[HSE06] RbBaCl3 (R-3): density = 2.716 g/cm^3, mean nearest-neighbor separation = 3.101 Å, a-axis lattice constant = 8.061 Å, length of lattice vector c = 21.45 Å, average Ba-site bond length (6 nearest neighbors) = 3.071 Å
[r²SCAN] Ga3SbAs4 (P3m1): density = 5.145 g/cm^3, mean nearest-neighbor separation = 2.490 Å, a-axis lattice constant = 4.003 Å, length of lattice vector c = 14.67 Å, average Sb-site bond length (4 nearest neighbors) = 2.859 Å
[PBEsol] AuAg2In4 (C2/m): density = 9.484 g/cm^3, mean nearest-neighbor separation = 2.796 Å, a-axis lattice constant = 13.04 Å, lattice parameter b = 4.375 Å, length of lattice vector c = 5.644 Å, interaxial angle β in the conventional cell = 108.5 degrees
[PBEsol] FeAg9Zn2 (P4/mmm): density = 10.08 g/cm^3, mean nearest-neighbor separation = 2.815 Å, a-axis lattice constant = 3.992 Å, length of lattice vector c = 11.96 Å, average Ag-site bond length (12 nearest neighbors) = 2.822 Å
[r²SCAN] Ga2B2As3Sb (P3m1): density = 5.464 g/cm^3, mean nearest-neighbor separation = 2.240 Å, a-axis lattice constant = 3.741 Å, length of lattice vector c = 12.73 Å, average B-site bond length (4 nearest neighbors) = 2.213 Å
[HSE06] K2InAsI6 (R3): density = 3.903 g/cm^3, mean nearest-neighbor separation = 3.058 Å, a-axis lattice constant = 8.414 Å, length of lattice vector c = 21.43 Å, average As-site bond length (6 nearest neighbors) = 2.878 Å
[r²SCAN] MnGe2SeTe2 (I4/mmm) (remark: not the ground state): density = 5.983 g/cm^3, mean nearest-neighbor separation = 2.779 Å, a-axis lattice constant = 4.142 Å, length of lattice vector c = 17.29 Å, average Mn-site bond length (6 nearest neighbors) = 2.895 Å
[PBEsol] Ni3Fe2Co2 (Imm2): density = 9.068 g/cm^3, mean nearest-neighbor separation = 2.442 Å, a-axis lattice constant = 2.462 Å, lattice parameter b = 3.484 Å, length of lattice vector c = 17.32 Å, average distance from the Ni site to its first coordination shell = 2.582 Å